Simulation summary

When Na₃LiV₄O₁₂ in #5 is calculated with WC (remark: doubtful: it includes the strain energy of another functional's geometry), the mixing energy relative to NaVO₃ and LiVO₃ in the C2/c structure is 2.452 meV per atom.